[LAK on r2SCAN geometries] a-InGaZnO (In:Ga:Zn = 1:1:2), Zn atom (bonded to 4 O; 2.72 Å from the defect) at an O vacancy holding one H (charge -1; as H on metal; the missing O was bonded to 1 In and 2 Zn; nearest metals Zn at 1.6 Å, Zn at 1.9 Å, In at 2.0 Å, Zn at 3.0 Å and Zn at 3.1 Å) (remark: such values missed their lab check; a learned potential made the glass; it may ionize in a larger cell; metals trap two of the electrons, and in HSE06 such forms are almost never as stable as charge +1): zinc-67 quadrupolar coupling C_Q = -35.5 MHz
[r²SCAN] a-InGaZnO (In:Ga:Zn = 3:1:2), Zn atom (bonded to 4 O; 3.95 Å from the defect) at interstitial H (charge -1; as a hydroxyl; nearest metals Zn at 2.5 Å, Ga at 2.9 Å, In at 2.9 Å, Ga at 2.9 Å and In at 3.0 Å) (remark: such values missed their lab check; a learned potential made the glass; it may ionize in a larger cell; metals trap two of the electrons, and in HSE06 such forms are almost never as stable as charge +1; the sign means little, as η is near 1): zinc-67 quadrupolar coupling C_Q = 13.7 MHz, asymmetry ηQ of the quadrupole coupling tensor = 0.96
[LAK on r2SCAN geometries] amorphous In-Ga-Zn oxide (In:Ga:Zn = 1:3:2), Zn atom (bonded to 5 O; 3.28 Å from the defect) at an O vacancy holding one H (charge +1; as H on metal; the missing O was bonded to 1 In, 1 Ga and 1 Zn; nearest metals Zn at 1.7 Å, Ga at 2.0 Å, In at 2.6 Å, Ga at 3.1 Å and Ga at 3.2 Å) (remark: such values missed their lab check; a learned potential made the glass): zinc-67 quadrupolar coupling C_Q = 17.5 MHz
[r²SCAN] reduced-density amorphous InGaZnO4 (ρ = 5.24 g cm⁻³), Zn atom (bonded to 4 O at 1.91 to 2.06 Å), quenched structure 4, no defects (remark: such values missed their lab check; a learned potential made the glass): zinc-67 quadrupolar coupling C_Q = 21.3 MHz, asymmetry ηQ of the quadrupole coupling tensor = 0.76
[LAK on r2SCAN geometries] amorphous GaZnO_x (Ga/Zn = 1/2), Zn atom (bonded to 4 O at 1.95 to 2.05 Å), quenched structure 1, no defects (remark: such values missed their lab check; a learned potential made the glass; the sign means little, as η is near 1): zinc-67 quadrupolar coupling C_Q = -20.5 MHz
[HSE06 on r2SCAN geometries] amorphous GaZnO_x (Ga/Zn = 1/5), Zn atom (bonded to 4 O; 2.35 Å from the defect) at an O vacancy holding two H (charge +2; as one H on metal and a hydroxyl; the missing O was bonded to 2 Ga and 1 Zn; nearest metals Ga at 1.4 Å, Zn at 1.9 Å, Ga at 2.3 Å, Zn at 3.6 Å and Zn at 3.6 Å) (remark: such values missed their lab check; a learned potential made the glass; includes a lasting rearrangement of the glass): zinc-67 quadrupolar coupling C_Q = -17.2 MHz
[r²SCAN] amorphous In-Ga-Zn oxide (In:Ga:Zn = 5:1:6), Zn atom (bonded to 4 O; 3.75 Å from the defect) at an O vacancy (charge +2; the missing O was bonded to 1 In and 3 Zn; nearest metals Zn at 1.8 Å, Zn at 2.4 Å, Zn at 2.5 Å, Zn at 2.9 Å and In at 3.2 Å) (remark: such values missed their lab check; a learned potential made the glass): zinc-67 quadrupolar coupling C_Q = 13.0 MHz, asymmetry ηQ of the quadrupole coupling tensor = 0.58
[r²SCAN] amorphous InZnO_x (In/Zn = 1/2), Zn atom (bonded to 4 O; 3.35 Å from the defect) at an O vacancy (charge +2; the missing O was bonded to 2 In and 2 Zn; nearest metals In at 2.2 Å, Zn at 2.3 Å, Zn at 2.4 Å, In at 2.6 Å and Zn at 3.4 Å) (remark: such values missed their lab check; a learned potential made the glass; includes a lasting rearrangement of the glass): zinc-67 quadrupolar coupling C_Q = 23.5 MHz, asymmetry ηQ of the quadrupole coupling tensor = 0.50
[HSE06 on r2SCAN geometries] amorphous InZnO_x (In/Zn = 1/3), Zn atom (bonded to 4 O; 2.43 Å from the defect) at an O vacancy holding two H (charge +2; as one H on metal and a hydroxyl; the missing O was bonded to 3 In and 1 Zn; nearest metals Zn at 2.1 Å, In at 2.1 Å, In at 2.2 Å, In at 2.7 Å and Zn at 2.8 Å) (remark: such values missed their lab check; a learned potential made the glass): zinc-67 quadrupolar coupling C_Q = 31.7 MHz
[LAK on r2SCAN geometries] amorphous GaZnO_x (Ga/Zn = 1/1), Zn atom (bonded to 4 O; to 5 O without the defect; 3.64 Å from the defect) at an O vacancy (charge +2; the missing O was bonded to 1 Ga and 3 Zn; nearest metals Zn at 2.0 Å, Zn at 2.3 Å, Zn at 2.5 Å, Ga at 3.2 Å and Ga at 3.2 Å) (remark: such values missed their lab check; a learned potential made the glass; includes a lasting rearrangement of the glass): zinc-67 quadrupolar coupling C_Q = 21.8 MHz
[r2SCAN with semicore states] amorphous In-Ga-Zn oxide (In:Ga:Zn = 4:1:1), Zn atom (bonded to 5 O at 1.94 to 2.28 Å), defect-free, quenched sample 1 (remark: such values missed their lab check; a learned potential made the glass): zinc-67 quadrupolar coupling C_Q = -33.8 MHz
[r²SCAN] amorphous In-Ga-Zn oxide (In:Ga:Zn = 1:3:6), Zn atom (bonded to 4 O; 3.11 Å from the defect) at an O vacancy holding one H (charge +1; as H on metal; the missing O was bonded to 2 Ga and 1 Zn; nearest metals Ga at 1.8 Å, Zn at 2.3 Å, Ga at 2.3 Å, Zn at 3.1 Å and Ga at 3.1 Å) (remark: such values missed their lab check; a learned potential made the glass): zinc-67 quadrupolar coupling C_Q = -22.1 MHz, asymmetry ηQ of the quadrupole coupling tensor = 0.24
[LAK on r2SCAN geometries] a-InGaZnO (In:Ga:Zn = 2:1:2), Zn atom (bonded to 4 O; 3.98 Å from the defect) at an O vacancy holding two H (charge +2; as one H on metal and a hydroxyl; the missing O was bonded to 3 In and 1 Ga; nearest metals Ga at 1.8 Å, In at 2.3 Å, In at 2.5 Å, In at 2.5 Å and Ga at 3.6 Å) (remark: such values missed their lab check; a learned potential made the glass): zinc-67 quadrupolar coupling C_Q = 23.1 MHz
[LAK on r2SCAN geometries] amorphous InZnO_x (In/Zn = 1/1), Zn atom (bonded to 4 O at 1.94 to 2.09 Å) (the lower in coupling of 2 such), quenched structure 1, no defects (remark: such values missed their lab check; a learned potential made the glass): zinc-67 quadrupolar coupling C_Q = 16.3 MHz
[HSE06 on r2SCAN geometries] a-InGaZnO (In:Ga:Zn = 1:1:4), Zn atom (bonded to 4 O; 3.56 Å from the defect) at an O vacancy holding one H (charge -1; as H on metal; the missing O was bonded to 1 In, 1 Ga and 1 Zn; nearest metals Ga at 2.0 Å, In at 2.1 Å, Zn at 2.4 Å, In at 3.2 Å and Zn at 3.5 Å) (remark: such values missed their lab check; a learned potential made the glass; it may ionize in a larger cell; metals trap two of the electrons, and in HSE06 such forms are almost never as stable as charge +1): zinc-67 quadrupolar coupling C_Q = 29.1 MHz
[LAK on r2SCAN geometries] amorphous InZnO_x (In/Zn = 1/5), Zn atom (bonded to 4 O; 2.31 Å from the defect) at an O vacancy (charge 0; the missing O was bonded to 1 In and 4 Zn; nearest metals Zn at 1.7 Å, Zn at 1.7 Å, In at 2.3 Å, Zn at 2.3 Å and Zn at 2.4 Å) (remark: such values missed their lab check; a learned potential made the glass; it may ionize in a larger cell): zinc-67 quadrupolar coupling C_Q = 20.5 MHz